First-principles data

Q: What does DFT (r2SCAN) give for C12Fe8La21Sb7 (Fm-3m)?
A: The net spin moment is 0.00 μ_B/atom.

Task: estimate the r2SCAN+rVV10 result for HfO6Pb2Ti (I4mm).
Answer: net spin moment 0.00 μ_B/atom

Q: What does DFT (r2SCAN) give for Al4GeHfSb (Pm)?
A: The net spin moment is 0.00 μ_B/atom.

Q: What does DFT (r2SCAN) give for Mn5Nb2Ti3 (P4/nmm)?
A: The net spin moment is 0.21 μ_B/atom.

Q: What does r2SCAN+U give for B2FeO6Ti (P-31c)?
A: The net spin moment is 0.00 μ_B/atom.

Q: What does DFT (r2SCAN) give for BaSe6SnY2 (Ima2)?
A: The net spin moment is 0.00 μ_B/atom.

Task: estimate the DFT (r2SCAN) result for HfO2 (hafnium(IV) oxide) (P321).
Answer: net spin moment 0.00 μ_B/atom

Q: What does r2SCAN+rVV10 give for Au2(O2)F6 (P-31m) (remark: the magnetic order is undecided)?
A: The net spin moment is 0.10 μ_B/atom.

Task: estimate the DFT (r2SCAN) result for MgRu (I4122).
Answer: net spin moment 0.00 μ_B/atom

Q: What does PBE0 give for LaZrF7 (P21)?
A: The net spin moment is 0.00 μ_B/atom.

Q: What does DFT (r2SCAN) give for C42LiS8TlV4 (P1) (remark: the magnetic order is undecided)?
A: The net spin moment is 0.10 μ_B/atom.

Task: estimate the DFT (r2SCAN) result for Al4Co3Cu (Im-3m) (remark: the magnetic order is undecided).
Answer: net spin moment 0.25 μ_B/atom